r2SCAN+rVV10 predicts that a single ruthenium atom on the (110) face of copper (remark: this method missed its lab check on metal adatoms; one such structure, met by chance) has an adsorption energy from the isolated gas-phase atom, surface-incorporated or rearranged configuration of -4.633 eV.